| Crystal | Symmetry | Theory | Result |
|---|---|---|---|
| ZrTa14Nb | Cmmm | DFT (r2SCAN) | resistivity × MFP, worst axis 7.37 ×10⁻¹⁶ Ω m² |
| Hf2CrCo3 | R-3m | DFT (r2SCAN) | resistivity × MFP, worst axis 12.8 ×10⁻¹⁶ Ω m²; spin polarization P of the electric current 27 % |
| ScSrGe | P4/nmm | DFT (r2SCAN) | resistivity × MFP, worst axis 574 ×10⁻¹⁶ Ω m²; spin polarization P of the electric current 96 % |
| Zr2V4Ge3C3 | C2/c | DFT (r2SCAN) | resistivity × MFP, worst axis 37.0 ×10⁻¹⁶ Ω m² |
| InIr₂B | Imm2 | DFT (r2SCAN) | resistivity × MFP, worst axis 22.2 ×10⁻¹⁶ Ω m² |
| PtRh₂Sc | P4/mmm | DFT (r2SCAN) | resistivity × MFP, worst axis 7.50 ×10⁻¹⁶ Ω m² |
| AuUGe | P6₃/mmc | DFT (r2SCAN) | resistivity × MFP, worst axis 42.3 ×10⁻¹⁶ Ω m² |
| CuPd₈V₂ | C2/m | DFT (r2SCAN) | resistivity × MFP, worst axis 17.4 ×10⁻¹⁶ Ω m²; spin polarization P of the electric current -23 % |
| In₄AgPd₃Ba₂ | P4̄m2 | DFT (r2SCAN) | resistivity × MFP, worst axis 28.7 ×10⁻¹⁶ Ω m² |
| Al₃Mn₂ | I4/mmm | DFT (r2SCAN) | resistivity × MFP, worst axis 35.7 ×10⁻¹⁶ Ω m² |
| AgInS₂ (silver indium disulfide) | P3m1 | r2SCAN+rVV10 | resistivity × MFP, worst axis 345 ×10⁻¹⁶ Ω m² |
| Pt₃NiLa₂P₄ | P4̄m2 | DFT (r2SCAN) | resistivity × MFP, worst axis 48.5 ×10⁻¹⁶ Ω m² |